First-principles data

formula & system & theory & remark & result \\
\hline
otherwise bare GaN(11-20) & reaction NH3(g) + CH3* → NH2* + CH4(g) (exchange with a surface group; the molecule's H atom bonds to the surface group's C atom, and the rest of the molecule stays on the surface) at a surface Ga atom, with an H-terminated N neighbour, 1.14 nm² supercell & ωB97M-V//r²SCAN+rVV10 & not checked against measurements & energy of adsorption before reaction, with negative values for bound states -1.79 eV; E(separated products) − E(separated reactants) 0.27 eV \\
hydroxylated α-cristobalite SiO2(101) with 4.9 single silanols per nm² & reaction O-H* + Hf(MeCp)2Me(OMe) → O-Hf(MeCp)2(OMe)* + CH4 (first ligand exchange), 1.63 nm² supercell & ωB97M-V//r²SCAN+rVV10 & not checked against measurements & energy of adsorption before reaction, with negative values for bound states -1.25 eV; E(separated products) − E(separated reactants) -2.58 eV; ΔE_rxn from the separated reactants to the separated products, at the most favourable site found -2.70 eV; E(adsorbed products) − E(separated reactants), before desorption -2.63 eV; desorption energy of the gas-phase product 0.05 eV \\